[MACE-MPA-0 (machine-learned potential)] IrCu (P4/mmm): lowest optical phonon at the zone centre (negative if imaginary) = 143.6 cm⁻¹
[rVV10] zinc-blende GaAs (F-43m) (remark: doubtful: the gap is so narrow that the bands may be inverted): mean electron effective mass = 0.01 m_e; vs experimental value: electron mass 0.067 m_e (bulk)